DFT results

β-gadolinium molybdate (P-42_1m, No. 113), S dopant on an O site (S_O) (site 3 of 4), substituted fraction x = 1/24 by HSE (remark: doubtful: it includes the strain energy of another functional's geometry) => substitution energy E_sub 2.9 eV
tetragonal strontium titanium trioxide, Si dopant on an O site (Si_O) (4-fold site), substituted fraction x = 1/24 by r²SCAN+D3(BJ) => substitution energy E_sub 11.1 eV
ZrTi3V2C6 (C2/m), Fe substituting for V, 1 in 6 by GGA-PBEsol => substitution energy E_sub 2.6 eV
orthorhombic V2NbMoS8 (Imm2, No. 44), Hf dopant on a vanadium site (Hf_V), substituted fraction x = 1/4 by PET-OMat-S (machine-learned potential) (remark: doubtful: it includes the strain energy of another functional's geometry) => substitution energy E_sub -0.9 eV
4Hc-TaSe2 (P63mc), Ti substituting for Ta (site 1 of 2), 1 in 16 by rVV10 => substitution energy E_sub -0.6 eV
cubic Laves phase TiCo2, Hf dopant on a Ti site (Hf_Ti), substituted fraction x = 1/8 by GGA-PBEsol => substitution energy E_sub -0.2 eV
zinc-blende BP (F-43m), Br substituting for P, 1 in 27 by GGA-PBEsol => substitution energy E_sub 4.9 eV
orthorhombic AgSe2NbO7 (Cmcm, No. 63), Ga dopant on a Se site (Ga_Se), substituted fraction x = 1/8 by HSE06+D3(BJ) (remark: doubtful: it includes the strain energy of another functional's geometry) => substitution energy E_sub -0.6 eV
monoclinic KNaCuAs (P2_1/m, No. 11), Cd dopant on a Cu site (Cd_Cu), substituted fraction x = 1/8 by HSE (remark: doubtful: it includes the strain energy of another functional's geometry) => substitution energy E_sub 1.1 eV
tetragonal Mg2CrRh5B2 (P4/mbm, No. 127), C dopant on a B site (C_B), substituted fraction x = 1/8 by r²SCAN (remark: not the ground state) => substitution energy E_sub 1.8 eV
AlPO4 (Cmcm), Ge substituting for P, 1 in 8 by vdW-DF2 (remark: doubtful: it includes the strain energy of another functional's geometry) => substitution energy E_sub 4.6 eV
La7Rh3 (P63mc), Co substituting for Rh, 1 in 12 by r²SCAN => substitution energy E_sub 1.9 eV
6H-SiC (P63mc), Cr substituting for Si (site 3 of 3), 1 in 24 by GGA-PBEsol => substitution energy E_sub 2.9 eV
tetragonal Cu2CrSe4 (P-42m, No. 111), vanadium dopant on a Cr site, substituted fraction x = 1/4 by r²SCAN+rVV10 => substitution energy E_sub -1.4 eV
alpha-AgGaO2 (R-3m), Cr substituting for Ga, 1 in 7 by HSE (remark: doubtful: it includes the strain energy of another functional's geometry) => substitution energy E_sub -1.1 eV
cubic ZnO2 (zinc dioxide) (Pa-3, No. 205), Mg dopant on a Zn site (Mg_Zn), substituted fraction x = 1/16 by r²SCAN => substitution energy E_sub -3.0 eV
tetragonal Fe3PtNi4 (I4/mmm, No. 139), Ga dopant on a Pt site (Ga_Pt), substituted fraction x = 1/4 by PET-OMat-S (machine-learned potential) => substitution energy E_sub 0.0 eV
monoclinic Pd6SnBi2 (Cm, No. 8), Al dopant on a Sn site (Al_Sn), substituted fraction x = 1/4 by HSE => substitution energy E_sub -0.4 eV
Sc2C (P-3m1), W substituting for Sc, 1 in 18 by GGA-PBEsol => substitution energy E_sub 0.8 eV
Hf2InN (P63/mmc), Nb substituting for Hf, 1 in 16 by GGA-PBEsol (remark: doubtful) => substitution energy E_sub 0.8 eV
ordered ScOCl0.5Br0.5, Te dopant on a Br site (Te_Br) in a sheet, substituted fraction x = 1/4 by HSE => substitution energy E_sub 2.8 eV
tetragonal Cu4CrSe4 (I-42m, No. 121), In dopant on a Cr site (In_Cr), substituted fraction x = 1/4 by r²SCAN (remark: doubtful: it includes the strain energy of another functional's geometry) => substitution energy E_sub 1.0 eV
monoclinic Y4GaAsS2 (P2/m, No. 10), P dopant on a S site (P_S) (site 2 of 2), substituted fraction x = 1/8 by r²SCAN => substitution energy E_sub 1.1 eV
tetragonal Nb3B2 (P4/mbm, No. 127), Cd dopant on a Nb site (Cd_Nb) (12-fold site), substituted fraction x = 1/18 by SevenNet-0 (machine-learned potential) => substitution energy E_sub 1.6 eV
orthorhombic Cu2CdSnS2Se2 (Fmm2, No. 42), Ga dopant on a Sn site (Ga_Sn), substituted fraction x = 1/4 by r²SCAN+rVV10 => substitution energy E_sub -0.6 eV
TaNi (P4/nmm), Mo substituting for Ta, 1 in 16 by optB88-vdW (remark: doubtful: it includes the strain energy of another functional's geometry) => substitution energy E_sub 0.7 eV
triclinic Ag2ZnSnS3Te (P1, No. 1), Se dopant on a S site (Se_S) (site 2 of 2), substituted fraction x = 1/15 by r²SCAN+rVV10 => substitution energy E_sub 0.2 eV
YBiO2I2, Br dopant on an I site (Br_I) (next to 1 Bi, 4 I, 4 O and 4 Y) in a sheet, substituted fraction x = 1/8 by MACE-MPA-0 (machine-learned potential) => substitution energy E_sub -0.6 eV
rhombohedral BaCu2In (R-3m, No. 166), Cd dopant on an In site (Cd_In), substituted fraction x = 1/8 by BEEF-vdW (remark: doubtful: it includes the strain energy of another functional's geometry) => substitution energy E_sub 0.3 eV
rhombohedral Ni3C (trinickel carbide) (R-3c, No. 167), Si dopant on a C site (Si_C), substituted fraction x = 1/8 by GGA-PBEsol => substitution energy E_sub 0.7 eV
La6Ir2PtNi (R3), Au substituting for Pt, 1 in 4 by GGA-PBEsol => substitution energy E_sub 0.8 eV
monoclinic Mg2Cd4SSe5 (Pm, No. 6), Sb dopant on a Se site (Sb_Se) (site 1 of 5), substituted fraction x = 1/10 by HSE (remark: doubtful: it includes the strain energy of another functional's geometry) => substitution energy E_sub 3.1 eV